First-principles data

monoclinic HfO2 (P2_1/c, monoclinic), defect pair of a missing O atom and Ti incorporated on the Hf sublattice, charge -1, spin 1/2, on the O site with 3 Hf at a mean 2.08 Å, about C1 symmetry, nucleus: Hf with 6 O at 2.03 to 2.27 Å, 3.31 Å from the atom with the most spin
functional: PBEsol on HSE06 geometries
remark: hardly checked against measurements for such a metal; the isotropic part lacks core polarization
isotropic hyperfine coupling constant of ¹⁷⁷Hf: -22.7 MHz
¹⁷⁷Hf anisotropic hyperfine parameter b (A∥ = a + 2b): -1.05 MHz